{"formula": "clean Si(001)-2×1", "case": "reaction SnH4(g) → SnH3* + H* (dissociative adsorption) at neighbouring atoms of two dimers in one row (bare Si and bare Si), 2.36 nm² cell", "xc": "r2SCAN+rVV10", "remark": "this method missed its lab check on barriers; a barrierless path may exist; a state with two lone dangling bonds may have a lower, spin-polarized form", "activation barrier relative to the adsorbed state [eV]": 0.11, "transition state energy with respect to the isolated reactants [eV]": -0.59, "reverse activation barrier E_a(rev) [eV]": 1.88}
{"formula": "methylated amorphous SiO₂ with 2.8 × 10¹⁴ Si-CH₃/cm² and 1.4 × 10¹⁴ OH/cm² (SiOCH model)", "case": "reaction Si(nBu)(OH)3 → C4H11O3Si* + H* (by O-H scission, opening one of the surface's Si-O bonds; Si(nBu)(OH)3 = butyltrihydroxysilane), lateral cell area: 1.45 nm²", "xc": "ωB97M-V//r2SCAN+rVV10", "remark": "r2SCAN+rVV10 missed its lab check on barriers; one patch of a glass that a learned potential made; the slab may have a lower form", "activation energy from the adsorbed state [eV]": 0.96, "TS energy relative to separated reactants [eV]": -0.21}